Q: What does r²SCAN+rVV10 give for C<sub>10</sub>H<sub>9</sub>Cl<sub>2</sub>N<sub>3</sub>O<sub>5</sub> [P-1]?
A: The nearest-neighbour bond length d(C–Cl) is 1.72 Å.

Task: estimate the r²SCAN+rVV10 result for SrSnS<sub>2</sub> [Pmn2<sub>1</sub>].
Answer: nearest-neighbour bond length d(Sn–S) 2.73 Å and nearest-neighbour bond length d(Sr–S) 2.96 Å

Q: What does r²SCAN+rVV10 give for Na<sub>2</sub>MnPa<sub>2</sub>Se<sub>6</sub> [C2/m]?
A: The nearest-neighbour bond length d(Mn–Se) is 2.73 Å, the nearest-neighbour bond length d(Pa–Se) is 2.85 Å and the nearest-neighbour bond length d(Na–Se) is 2.98 Å.

Q: What does r²SCAN give for SrCa<sub>2</sub>FeH<sub>8</sub> [P-3m1]?
A: The nearest-neighbour bond length d(Fe–H) is 1.60 Å, the nearest-neighbour bond length d(Ca–H) is 2.20 Å and the nearest-neighbour bond length d(Sr–H) is 2.78 Å.